Compound	Space group	Case	Functional	Remark	Result
Cu$_{3}$Mn	No. 47	+3% isotropic strain within the (001) plane	PBEsol	-	volume 12.3 Å³/atom
HfVO$_{4}$	No. 109	-	r2SCAN	doubtful: it includes the strain energy of another functional's geometry	formation energy -3.20 eV/atom